Computed values

| Formula | System | Method | Remark | Result |
|---|---|---|---|---|
| surface step MoF6* + H* → MoF5* + HF* on the Mo/Si-terminated (110) surface of tetragonal MoSi2 | - | rev-vdW-DF2 | this method missed its lab check; the saddle is only one stage's, and another may be higher; a lower path, on which other bonds change too, may exist; DFT didn't follow the whole path; the saddle is mainly another motion than the bond's breaking | activation barrier from the separately adsorbed reactants 1.34 eV |
| the reaction NH3* + Cl* → NH2* + HCl* on Al-terminated D023-ZrAl3(110) | - | optB88-vdW//rev-vdW-DF2 | the same calculation in rev-vdW-DF2 missed its lab check | activation barrier from the separately adsorbed reactants 1.55 eV |
| the reaction Ni(tmeda)Cl2* + O* → Ni(CH3N(CH3)CH2CHN(CH3)CH3)Cl2* + OH* on Ni(111) | tmeda: tetramethylethylenediamine | RPBE//rev-vdW-DF2 | the barrier may be far too high, as the path may not begin at the reactant's lowest pose; only an estimate, as no saddle converged | activation barrier from the separately adsorbed reactants 2.37 eV |
| reaction Rh(C2H4)2(acac)* + O* → Rh(C2H4)2* + CH3C(O)2CHC(CH3)O* on Rh(100) | acac: acetylacetonate | rev-vdW-DF2 | this method missed its lab check; only an estimate, as no saddle converged | activation barrier from the separately adsorbed reactants 1.81 eV |
| the reaction Ir(MeCp)(cod)* + O* → Ir(cyclo[C(CH2)CHCHCHCH])(cod)* + OH* on Ir(111) precovered with 5.0 O per nm² | 1.61 nm² cell, cod: 1,5-cyclooctadiene | r²SCAN+rVV10//rev-vdW-DF2 | the same calculation in rev-vdW-DF2 missed its lab check on clean surfaces' barriers | activation barrier from the separately adsorbed reactants 1.56 eV |
| AlH(CH3)2I* + Cu* → Al(CH3)2I* + CuH* on θ-CuAl2(101) with mixed Al/Cu termination | - | RPBE//rev-vdW-DF2 | a bond is so stretched that an adsorbate may be little more than its pieces; further bonds break past the saddle | activation barrier from the separately adsorbed reactants 0.49 eV |
| the reaction Ti(N(CH3)2)3(Cp)* + H* → Ti(N(CH3)2)3* + CpH* on Si-terminated C49-TiSi2(021) (axes a < c < b) | - | rev-vdW-DF2 | this method missed its lab check; the path may rise further; only an estimate, as no saddle converged | activation barrier from the separately adsorbed reactants 1.76 eV |
| O* + HF* → F* + OH* on Pt(111) | - | RPBE//rev-vdW-DF2 | the top lies below the separated reactants or products | activation barrier from the separately adsorbed reactants 0.48 eV |
| reaction of adsorbed RuCl4 with adsorbed H to give adsorbed RuCl3 and adsorbed HCl on Ru(0001) pre-covered with 11.8 H atoms per nm² | 1.02 nm² of surface per periodic cell | optB88-vdW//rev-vdW-DF2 | the same calculation in rev-vdW-DF2 missed its lab check on clean surfaces' barriers; the barrier may be too high, as the path starts above the reactants' lowest state; the barrier may be too low, as DFT didn't follow the whole path; DFT didn't follow the whole path | activation barrier from the separately adsorbed reactants 2.32 eV |
| the reaction Mo(CH2CHCH2)4* + O* → Mo(CH2CHCH2)3* + CH2CH(CH2)O* on Mo(110) precovered with 9.1 O per nm² | 1.75 nm² cell | r²SCAN+rVV10//rev-vdW-DF2 | the same calculation in rev-vdW-DF2 missed its lab check on clean surfaces' barriers; the barrier may be far too high, as the path may not begin at the reactant's lowest pose; the path's real top is probably higher; only an estimate, as no saddle converged | activation barrier from the separately adsorbed reactants 2.77 eV |
| Cu(111) surface reaction of Me-amd* with O* to CH3NC(CH3)NCH2* + OH* | Me-amd: N,N'-dimethylacetamidinate | optB88-vdW//rev-vdW-DF2 | the same calculation in rev-vdW-DF2 missed its lab check | activation barrier from the separately adsorbed reactants 0.91 eV |
| NH3* + F* -> NH2* + HF* on Al/Ru-terminated RuAl (110) | - | r²SCAN+rVV10//rev-vdW-DF2 | the same calculation in rev-vdW-DF2 missed its lab check; the slab's lower magnetic state isn't used | activation barrier from the separately adsorbed reactants 1.27 eV |
| formation of NH2* and OH* from NH3* and O* on the silicon-terminated HfSi(210) surface (indexed with b < c < a) | - | optB88-vdW//rev-vdW-DF2 | the same calculation in rev-vdW-DF2 missed its lab check | activation barrier from the separately adsorbed reactants 1.37 eV |
| the reaction Si2H6* + I* → SiH3SiH2* + HI* on Si-terminated NbSi2(10-12) precovered with 5.2 I per nm² | 1.53 nm² cell | optB88-vdW//rev-vdW-DF2 | the same calculation in rev-vdW-DF2 missed its lab check on clean surfaces' barriers; the surface itself rearranges; an adsorbed state may be short-lived; the barrier may be too high, as the path starts above the reactants' lowest state; the layer rearranges into a higher form than its reference, and a lower one may exist | activation barrier from the separately adsorbed reactants 3.48 eV |
| the reaction Ti(CH3)(NH2)Cp2* + H* → Ti(NH2)Cp2* + CH4* on N/Ti-terminated TiN(100) | - | RPBE//rev-vdW-DF2 | - | activation barrier from the separately adsorbed reactants 0.91 eV |
| MoCl5 + SiH3 → MoCl4 + SiH3Cl reaction with all species adsorbed on Si-terminated Mo5Si3(110) | - | RPBE//rev-vdW-DF2 | a much lower path may exist; only an estimate, as no saddle converged; further bonds break past the saddle | activation barrier from the separately adsorbed reactants 2.48 eV |
| reaction SiBr* + H* → HBr* + Si* on Si-terminated ZrSi2(021) (axes c < a < b) | - | rev-vdW-DF2 | this method missed its lab check; only an estimate, as no saddle converged | activation barrier from the separately adsorbed reactants 1.73 eV |
| surface reaction between Al(CH3)3F* and WOF3* giving Al(CH3)2F* and WO(CH3)F3* on tungsten (110) | - | RPBE//rev-vdW-DF2 | a pose with a barely broken bond is lower; a lower path, on which other bonds change too, may exist; further bonds break past the saddle | activation barrier from the separately adsorbed reactants 1.68 eV |
| H2* + I* → HI* + H* on Ti5Si3 (0001), mixed Si–Ti terminated surface | - | RPBE//rev-vdW-DF2 | the program warned about an electronic state; the barrier may be too low, as DFT didn't follow the whole path | activation barrier from the separately adsorbed reactants 2.65 eV |
| Al(CH3CH(CH2)CH3)2(ads) + CuI(ads) → Al(CH3CH(CH2)CH3)2I(ads) + Cu(ads) on η2-CuAl(001) with mixed Al/Cu termination, axes b < c < a | - | optB88-vdW//rev-vdW-DF2 | the same calculation in rev-vdW-DF2 missed its lab check | activation barrier from the separately adsorbed reactants 0.49 eV |
| Co(tmeda)(CH3)Cl* + H* → Co(tmeda)Cl* + CH4* on Co(0001) | tmeda: tetramethylethylenediamine | r²SCAN+rVV10//rev-vdW-DF2 | the same calculation in rev-vdW-DF2 missed its lab check; the barrier may be far too high, as the path may not begin at the reactant's lowest pose; only an estimate, as no saddle converged; further bonds break past the saddle | activation barrier from the separately adsorbed reactants 1.53 eV |
| the reaction NiCp(NO)* + H* → Ni(NO)* + CpH* on Si-terminated NiSi2(111) precovered with 7.8 H per nm² | 1.15 nm² cell | rev-vdW-DF2 | this method missed its lab check on clean surfaces' barriers; the layer rearranges into a higher form than its reference, and a lower one may exist; the surface itself rearranges; DFT didn't follow the whole path | activation barrier from the separately adsorbed reactants 0.81 eV |
| reaction ScI3* + SiH3* → ScI2* + SiH3I* on Sc/Si-terminated ScSi(010) (axes c < a < b) | - | rev-vdW-DF2 | this method missed its lab check; the barrier may be too low, as DFT didn't follow the whole path; the path's real top is probably higher; only an estimate, as no saddle converged; the top lies below the separated reactants or products | activation barrier from the separately adsorbed reactants 1.07 eV |
| the reaction Ni(dmap)* + H* → Ni* + Hdmap* on Al-terminated Ni2Al3(10-11) | Hdmap: 1-dimethylamino-2-propanol, dmap: 1-dimethylamino-2-propoxide | RPBE//rev-vdW-DF2 | the saddle is only one stage's, and another may be higher; DFT didn't follow the whole path | activation barrier from the separately adsorbed reactants 2.17 eV |
| H* + Ni(CH3)Cl* → CH4* + NiCl* on Al-terminated NiAl(100) | - | r²SCAN+rVV10//rev-vdW-DF2 | the same calculation in rev-vdW-DF2 missed its lab check | activation barrier from the separately adsorbed reactants 1.15 eV |
| reaction Hf(Cp)* + H* → Hf* + CpH* on Hf/N-terminated HfN(100) | - | optB88-vdW//rev-vdW-DF2 | the same calculation in rev-vdW-DF2 missed its lab check; a lower minimum lies just before the saddle; only an estimate, as no saddle converged | activation barrier from the separately adsorbed reactants 2.24 eV |
| the reaction MoO2Br2* + Si* → MoO2Br* + SiBr* on Si-terminated Mo3Si(110) precovered with 8.9 Si per nm² | 1.35 nm² cell | optB88-vdW//rev-vdW-DF2 | the same calculation in rev-vdW-DF2 missed its lab check on clean surfaces' barriers; the surface itself rearranges; only an estimate, as no saddle converged | activation barrier from the separately adsorbed reactants 0.11 eV; energy of the transition state less that on the clean surface, both relative to the gas 0.01 eV |